Calculated properties

We ran r2SCAN + SOC on HfNi2Si2 (I4/mmm, #139) (r2SCAN-optimized geometry) and found that its ballistic conductance per unit area across the (001) plane is 0.903 ×10¹⁵ S/m², its ballistic conductance per unit area across the (100) plane is 0.691 ×10¹⁵ S/m², its ballistic conductance per unit area across the (110) plane is 0.660 ×10¹⁵ S/m², its ballistic conductance per unit area across the (101) plane is 0.736 ×10¹⁵ S/m² and its ballistic conductance per unit area across the (111) plane is 0.672 ×10¹⁵ S/m².